According to LDA, Rb2Au2SeTe (010) in Amm2, No. 38 (14.0 Å thick layer) (remark: doubtful: the cells may differ in a second way, such as a distortion that only some of them made, so their differences needn't come from the stated change) has a CBM depth below vacuum of 3.08 eV.
According to sX-LDA, a sheet of HfS2Br2 has a CBM depth below vacuum of 4.54 eV.